Simulation summary

Calculations on the Σ3 (11-1)/(-1-15)[1-10] asymmetric tilt grain boundary in fcc Cu (pulled along its normal at 0 K with the lateral lattice held, 39-site bicrystal 2.5 Å across at its narrowest with boundaries 14 Å apart) with RPBE (remark: not checked against measurements) yield a change in the ideal tensile strength from the weaker perfect grain's (that being pulled the same way in its smallest cell) of -29.2 %.